1. Mg2CuInS4 in I-42m, (100) surface, 14.0 Å film: r²SCAN+D4 (remark: doubtful: it includes the strain energy of another functional's geometry) surface energy γ 1.34 J m⁻²
2. CdGaAsS in R3m, (11-20) surface, 12.1 Å film: PET-MAD-S 1.6 (machine-learned potential) surface energy γ 0.54 J m⁻²
3. AsBa8H4Sb3 in I4mm, No. 107: r²SCAN average electron effective mass 0.26 m_0
4. Ag2ZnSnS4 in I-42m, Hg substituting for Ag, 1 in 8: GGA-PBEsol computed E_gap (HOMO-LUMO) 0.000 eV